formula & system & method & remark & log10 k_fwd (s⁻¹ per site, unit coverages) at 200 °C & log10 k_fwd (s⁻¹ per site, unit coverages) at 300 °C & log10 k_fwd (s⁻¹ per site, unit coverages) at 400 °C & lg(k_rev/s⁻¹) at 300 °C, site-normalised, unit coverages \\
\hline
Ir(acac)2(ad) + H(ad) → Ir(acac)(ad) + acacH(ad) on the (211) face of iridium & Hacac: acetylacetone (enol), acac: acetylacetonate & harmonic transition-state theory on optB88-vdW//rev-vdW-DF2 & the same calculation in rev-vdW-DF2 missed its lab check on barriers; the saddle is only one stage's, and another may be higher; the barrier may be far too high, as the path may not begin at the reactant's lowest pose; DFT didn't follow the whole path & -3.6 & -0.6 & 1.4 & 2.2 \\